DFT results

HSE06+D3 predicts that AsSe$_{2}$ [No. 12] has a minimum distance from As to its nearest neighbors of 2.366 angstrom and a longest As bond length in the first coordination shell of 2.730 angstrom. r²SCAN predicts that Y6As2Sb3Bi [C2/m] has a minimum distance from As to its nearest neighbors of 2.935 angstrom and a longest As bond length in the first coordination shell of 2.988 angstrom. r²SCAN gives CaCu$_{6}$As$_{2}$ [No. 123] ([110]–[001] shear strain: +3.38%) (remark: doubtful: the k-mesh, or the interpolation on it, may be too coarse) a minimum distance from As to its nearest neighbors of 2.392 angstrom and a longest As bond length in the first coordination shell of 2.407 angstrom. r²SCAN predicts that Mg$_{6}$Pd$_{8}$SbAs [No. 10] has a minimum distance from As to its nearest neighbors of 2.691 angstrom and a longest As bond length in the first coordination shell of 2.729 angstrom.